Computed values

Within HSEsol, Sb substituting for Al in TiCu2Al in Fm-3m (1 in 8) is found to have an average DOS within approximately ±0.4 eV of the Fermi level of 0.335 states/eV per atom. Zr4Pd2Bi5Sb in Fmm2 was studied in PET-OMat-S (machine-learned potential), where its speed of sound (shear waves, polycrystal) equals 1.691 km s⁻¹ and its elastic Debye temperature θD equals 195.7 K. Al4N2PAs in P3m1 was studied in HSE06 (remark: doubtful: it includes the strain energy of another functional's geometry), where its E_f equals -0.68 eV per atom. Ca6Si2NF in Fm-3m was studied in LDA, where its calculated Eg equals 0.00 eV.